First-principles data

We ran rev-vdW-DF2 on an AbC AbC-stacked parallel bilayer of CaCl2 with the CdI2 layer structure (stacking listed bottom to top, anions in uppercase) (remark: not checked against measurements) and found that its VBM relative to the vacuum level above is -8.169 eV and its E_CBM w.r.t. the vacuum above the top surface is -2.730 eV.
When a 3-layer stack of α-In2Se3-type In2S3 (fourfold side up) in AcBbA BaCcB CbAaC stacking (sites lettered from the bottom, anions in capitals) is calculated with rev-vdW-DF2 (remark: not checked against measurements; rough, as the gap is nearly or fully closed), the VBM relative to the vacuum level above is -4.415 eV and the E_CBM w.r.t. the vacuum above the top surface is -4.464 eV.